Simulation summary

amorphous SiO2 surface bearing 4.1 OH groups per nm², tetrakis(dimethylamido)hafnium adsorbed on a full inhibitor layer of HCOOH (bound by HCOOH + OH* → CHO2* + H2O; 4.1 per nm²), 1.45 nm² cell, gas at 10 Pa / transition-state theory on ωB97M-V//r2SCAN+rVV10 (remark: not checked against measurements; one patch of a glass that a learned potential made; the slab has a lower form; with estimated vibrations) / log10 θ_mol,eq (fractional, non-reactive) at 250 °C -9.7